Computed values

With r2SCAN+rVV10, we obtain for a neutral tellurium-on-niobium antisite defect in 2H-NbTe2 (24-atom cell, Te-rich) (remark: doubtful: it includes the strain energy of another functional's geometry) a defect formation energy of 1.4 eV.
Calculations on the (111) surface of Pt3In8Ga in Pm-3m (3.7 Å film) with HSE06 yield a calculated band gap of 0.0 eV.